First-principles data

At the DFT-r2SCAN level, the H_i–H_i defect pair in Cu [Fm-3m] (pair at 2.58 Å in a cell of 108 lattice sites, bridged by 2 host atoms, 6 Cu in the first shell of each H) shows a relaxation volume difference ΔΩ_rel (pair minus sum of isolated defects) of 0.0 Å^3, a largest shift in position of any host atom of 0.07 Å, a net Bader charge of hydrogen of -0.28 e and a nearest H–Cu separation of 1.81 Å.

According to DFT-r2SCAN, the Al_Ir-C_i pair in Ir [Fm-3m] (4.33 Å pair in a 108-site cell, 1 host atom common to both first shells, C–Ir coordination number 6) has a relaxation volume difference ΔΩ_rel (pair minus sum of isolated defects) of -0.1 Å^3, a largest shift in position of any host atom of 0.13 Å, a net Bader charge of aluminum of 2.25 e, a nearest Al–Ir separation of 2.64 Å, a distance of the aluminum atom from its nominal lattice position of 0.03 Å and a net Bader charge of carbon of -0.61 e.

According to DFT-r2SCAN, the F-N complex (off-center substitutional F at the Al site, interstitial N) in Al [Fm-3m] (108-atom host supercell, solutes separated by 3.16 Å, no host atom adjacent to both, 3 aluminum atoms around F and 3 around N) has a relaxation volume difference ΔΩ_rel (pair minus sum of isolated defects) of -2.0 Å^3, a largest shift in position of any host atom of 0.15 Å, a net Bader charge of fluorine of -1.04 e, a nearest F–Al separation of 1.94 Å, a distance of the fluorine atom from its nominal lattice position of 1.53 Å and a net Bader charge of nitrogen of -2.25 e.

According to DFT-r2SCAN, the C_i–C_i defect pair in Mo [Im-3m] (108-site supercell, C–C distance 1.48 Å, no shared host neighbors, each C coordinated by 4 Mo) has a relaxation volume difference ΔΩ_rel (pair minus sum of isolated defects) of 0.6 Å^3, a largest shift in position of any host atom of 0.38 Å, a lower of the 2 distinct C Bader charges of -1.08 e, a C QTAIM charge (higher of 2 unique values) of -1.07 e and a nearest C–Mo separation of 1.96 Å.